{"compound": "(110) Ga6CrLa2 surface", "space_group": "Fm-3m, no. 225", "system": "12.6 Å film", "method": "DFT-r2SCAN", "remark": "not the ground state", "mean NN distance [Å]": 2.728, "slab thickness d between the centres of the outermost atoms [Å]": 12.21, "shortest interatomic distance [Å]": 2.567}
{"compound": "LaYO3", "space_group": "R-3", "method": "OFR2", "formation energy per atom [eV/atom]": -3.6}
{"compound": "Ta2MoO6", "space_group": "P42/mnm", "system": "(001) surface, 17.0 Å film", "method": "DFT-r2SCAN", "mean NN distance [Å]": 1.977, "slab thickness d between the centres of the outermost atoms [Å]": 15.82, "shortest interatomic distance [Å]": 1.906}
{"compound": "SnBa2SiS6", "space_group": "C2, no. 5", "method": "HSE12+SOC", "median optical transition energy [eV]": 7.873}
{"compound": "Pb2RuBiO6", "system": "(001) film, about 8 Å thick (on the ordered crystal's own axes), with Ba for the outermost Pb", "method": "DFT-HSE06", "maximum spin magnetic moment on a single atom [μB]": 1.666}
{"compound": "Pd5Cu2Sb", "space_group": "I4/mmm", "system": "(100) surface, 4.0 Å film", "method": "DFT-PBEsol", "remark": "doubtful", "D(E) averaged from about 0.2 eV below to about 0.2 eV above EF [states/eV per atom]": 0.639}
{"compound": "(10-10) ZnBa surface", "space_group": "P63/mmc, no. 194", "system": "12.0 Å film", "method": "HISS", "work function [eV]": 2.6}
{"compound": "1T-TiSe2", "space_group": "P-3m1", "method": "mBEEF", "D(E) averaged from about 0.4 eV below to about 0.4 eV above EF [states/eV per atom]": 0.268}
{"compound": "Ir2P3N", "space_group": "P21, no. 4", "method": "DFT-HSE06", "average N nearest-neighbor distance [Å]": 1.715, "average P nearest-neighbor distance [Å]": 1.981}
{"compound": "YScRuAg", "space_group": "P4mm", "method": "PET-OMat-S (machine-learned potential)", "elastic tensor component C44 [GPa]": 34.17, "Poisson's ratio (Voigt–Reuss–Hill average)": 0.321, "longitudinal acoustic velocity (polycrystalline average) [km/s]": 4.294, "S-wave velocity of the polycrystalline material [km/s]": 2.207, "Debye temperature from elastic constants [K]": 269.9}
{"compound": "ordered NbSe0.25S2.75", "space_group": "Pm, no. 6", "method": "N12-SX", "theoretical Eg [eV]": 0.0}
{"compound": "Ni7Ge2Si", "space_group": "I4/mmm", "system": "(100) surface, 7.2 Å film", "method": "DFT-PBEsol", "work function [eV]": 4.6}
{"compound": "tricalcium uranate", "space_group": "R-3, no. 148", "system": "Cu incorporated on the Ca sublattice (CuCa), 1 in 12", "method": "DFT-r2SCAN", "total spin moment ms of the cell [μB]": 1, "maximum spin magnetic moment on a single atom [μB]": 0.633}
{"compound": "Mn3CrV4", "space_group": "P4/mmm, no. 123", "system": "Nb incorporated on the Cr sublattice (Nb_Cr), 1 in 4", "method": "DFT-r2SCAN", "ΔE_sub [eV]": 0.8}
{"compound": "GaCuPt2", "space_group": "I4/mmm, no. 139", "system": "neutral Ga on the Cu site (GaCu), 32-atom cell, from the pure elements", "method": "DFT-HSE06", "remark": "doubtful: it includes the strain energy of another functional's geometry", "ΔEf [eV]": -0.7}
{"compound": "orthorhombic MnCu2GeS4", "system": "neutral interstitial H atom (H_i), 32-atom cell, from the pure elements", "method": "DFT (LDA)", "remark": "doubtful: it includes the strain energy of another functional's geometry", "ΔEf [eV]": 0.3}
{"compound": "manganese(II) sulfide", "space_group": "I-4m2, no. 119", "system": "Fe incorporated on the Mn sublattice (FeMn), 1 in 16", "method": "HSE12", "theoretical energy of the lowest unoccupied state relative to the highest occupied state [eV]": 3.883, "total spin moment ms of the cell [μB]": 1, "maximum spin magnetic moment on a single atom [μB]": 4.488}
{"compound": "Ta3Nb4Fe", "space_group": "P4/mmm", "system": "Mo substituting for Nb (14-fold site), 1 in 16", "method": "DFT-PBEsol", "ΔE_sub [eV]": 0.2}
{"compound": "NaPbIrH6", "space_group": "F-43m", "system": "(110) surface, 10.4 Å film", "method": "DFT-PBEsol", "surface energy [J m⁻²]": 0.2}
{"compound": "(10-10) Ga4CuNi2Y surface", "space_group": "R-3m, no. 166", "system": "5.8 Å film", "method": "SevenNet-l3i5 (machine-learned potential)", "remark": "doubtful: the cells may differ in a second way, such as a distortion that only some of them made, so their differences needn't come from the stated change", "surface energy [J m⁻²]": 1.1}
{"compound": "(101) Zn5Cu4Ag surface", "space_group": "P4/mmm, no. 123", "system": "11.2 Å film", "method": "DFT-PBEsol", "work function [eV]": 4.5}
{"compound": "CuY2Ca", "space_group": "P4/mmm, no. 123", "system": "Li incorporated on the Cu sublattice (LiCu), 1 in 8", "method": "DFT-r2SCAN", "ΔE_sub [eV]": 0.8}
{"compound": "Ga2Au4Mg2Sr3", "space_group": "P-3m1, no. 164", "method": "DFT-r2SCAN", "cell length a [Å]": 4.501, "c-axis length [Å]": 16.09}
{"compound": "BaMgS2", "space_group": "Pnma", "system": "(001) surface, 13.8 Å film", "method": "rev-vdW-DF2", "remark": "doubtful: the cell's symmetry or starting geometry may have kept it from a lower structure", "electron affinity [eV]": 3.6}
{"compound": "Ru5PdGa6", "space_group": "C2/m", "system": "Zn substituting for Ga (next to 6 Ga, 1 Pd and 7 Ru), 1 in 12", "method": "optPBE-vdW", "D(E) averaged from about 0.4 eV below to about 0.4 eV above EF [states/eV per atom]": 0.701}
{"compound": "AgLaSrSSe2", "space_group": "Cmcm, no. 63", "system": "As incorporated on the Se sublattice (AsSe), 1 in 12", "method": "DFT-r2SCAN", "cell length a [Å]": 4.272, "b lattice parameter [Å]": 13.67, "c-axis length [Å]": 10.88, "⟨dNN⟩ at the dopant site [Å]": 2.580, "change in average atomic volume [%]": -0.239}
{"compound": "Ir4Ti4Zr5", "space_group": "I4/m, no. 87", "method": "PET-OMat-S (machine-learned potential)", "bulk modulus K [GPa]": 144}
{"compound": "Ta4Li3KO12", "space_group": "Im-3, no. 204", "system": "N incorporated on the O sublattice (NO), 1 in 24", "method": "DFT-PBEsol", "total spin moment ms of the cell [μB]": 0.999, "maximum spin magnetic moment on a single atom [μB]": 0.483}
{"compound": "(100) IrBaGe surface", "space_group": "P4/nmm, no. 129", "system": "8.4 Å film", "method": "DFT-PBEsol", "remark": "doubtful", "D(E) averaged from about 0.2 eV below to about 0.2 eV above EF [states/eV per atom]": 0.500}
{"compound": "(110) GaRh2Ta surface", "space_group": "P4/mmm, no. 123", "system": "6.1 Å film", "method": "DFT-r2SCAN", "mean NN distance [Å]": 2.591, "slab thickness d between the centres of the outermost atoms [Å]": 4.605, "shortest interatomic distance [Å]": 2.526}
{"compound": "AgPt3Ca4", "space_group": "R-3m, no. 166", "method": "DFT-r2SCAN", "D(E) averaged from about 0.4 eV below to about 0.4 eV above EF [states/eV per atom]": 0.303}
{"compound": "NiPd2Te6", "space_group": "P-31m, no. 162", "system": "neutral Pd vacancy (VPd), 27-atom cell", "method": "rev-vdW-DF2", "D(E) averaged from about 0.4 eV below to about 0.4 eV above EF [states/eV per atom]": 0.525}